Computed values

Ru in place of one Si atom in the top plane of the Si-terminated NiSi2(111) surface, Ru relaxes off the site by BEEF-vdW on rescaled rev-vdW-DF2 geometries (remark: the same calculation in rev-vdW-DF2 missed its lab check on pure metals) => substitutional energy of Ru at the Si site (μ_Ru and μ_Si from the pure solids) -0.11 eV, seg. energy (ref. like site at depth 4.6 Å, negative favors this site) -0.08 eV
Si-terminated TaSi2(10-12) with one Si atom in the surface plane replaced by P by rev-vdW-DF2 (remark: this method missed its lab check on pure metals) => formation energy of substitutional P at the Si site relative to PH3(g) − 3/2 H2(g) and Si(s) -1.10 eV, seg. energy (ref. like site at depth 4.2 Å, negative favors this site) -0.66 eV
phosphorus incorporated at one Si lattice site 3.1 Å beneath the Si-terminated (111) surface of TiSi2 (C54), axes a < b < c by r2SCAN+rVV10 on rescaled rev-vdW-DF2 geometries (remark: the same calculation in rev-vdW-DF2 missed its lab check on pure metals; the clean surface is partly reconstructed) => formation energy of substitutional P at the Si site relative to PH3(g) − 3/2 H2(g) and Si(s) -0.44 eV, seg. energy (ref. like site at depth 4.4 Å, negative favors this site) 0.05 eV
single substitutional P impurity in the surface plane of Cu(111) by rev-vdW-DF2 (remark: this method missed its lab check on pure metals) => formation energy of substitutional P at the Cu site relative to PH3(g) − 3/2 H2(g) and Cu(s) -0.97 eV, seg. energy (ref. like site at depth 4.1 Å, negative favors this site) -0.80 eV
Ru in place of one W atom 3.1 Å below the W(100) surface by rev-vdW-DF2 (remark: this method missed its lab check on pure metals) => substitutional energy of Ru at the W site (μ_Ru and μ_W from the pure solids) 0.77 eV, seg. energy (ref. like site at depth 4.6 Å, negative favors this site) 0.21 eV
Al in place of one Ru atom 2.2 Å below the Ru/Si-terminated CsCl-type RuSi(110) surface by RPBE on rescaled rev-vdW-DF2 geometries (remark: the same calculation in rev-vdW-DF2 missed its lab check on pure metals) => substitutional energy of Al at the Ru site (μ_Al and μ_Ru from the pure solids) 1.56 eV, seg. energy (ref. like site at depth 4.2 Å, negative favors this site) -0.71 eV
(112) slab of tetragonal MoSi2 with one F atom substituted at the Mo site 3.1 Å below its Si-terminated surface, F relaxes off the site by RPBE on rescaled rev-vdW-DF2 geometries (remark: the same calculation in rev-vdW-DF2 missed its lab check on pure metals) => substitutional formation energy E_f (μ_F from gaseous HF minus 1/2 H2, μ_Mo from bulk solid Mo) 3.86 eV, seg. energy (ref. like site at depth 5.0 Å, negative favors this site) -0.75 eV
Cu_Ta in Ta(110) (site depth 2.2 Å) by rev-vdW-DF2 (remark: this method missed its lab check on pure metals) => substitutional energy of Cu at the Ta site (μ_Cu and μ_Ta from the pure solids) 0.92 eV, seg. energy (ref. like site at depth 4.6 Å, negative favors this site) 0.31 eV
Zn in place of one Co atom 4.0 Å below the ferromagnetic Co(0001) surface by r2SCAN+rVV10 on rescaled rev-vdW-DF2 geometries (remark: the same calculation in rev-vdW-DF2 missed its lab check on pure metals) => Zn_Co defect formation energy (μ_Zn from solid Zn, μ_Co from ferromagnetic bulk Co) 0.26 eV
Si-terminated IrSi(011) with one Si atom in the surface plane replaced by Cl, axes b < a < c, Cl relaxes off the site by r2SCAN+rVV10 on rescaled rev-vdW-DF2 geometries (remark: the same calculation in rev-vdW-DF2 missed its lab check on pure metals) => substitutional formation energy E_f (μ_Cl from gaseous HCl minus 1/2 H2, μ_Si from bulk solid Si) 1.29 eV
sulfur substituted for one silicon atom 1.4 Å beneath the silicon-terminated (011) surface of RhSi with the MnP-type structure, axes b < a < c, S relaxes off the site by r2SCAN+rVV10 on rescaled rev-vdW-DF2 geometries (remark: the same calculation in rev-vdW-DF2 missed its lab check on pure metals) => formation energy of substitutional S on the Si site relative to H2S(g) − H2(g) and Si(s) 0.71 eV
Mo_Pt in Pt(111) (site depth 2.3 Å) by RPBE on rescaled rev-vdW-DF2 geometries (remark: the same calculation in rev-vdW-DF2 missed its lab check on pure metals) => substitutional energy of Mo at the Pt site (μ_Mo and μ_Pt from the pure solids) -1.89 eV, seg. energy (ref. like site at depth 4.6 Å, negative favors this site) -0.14 eV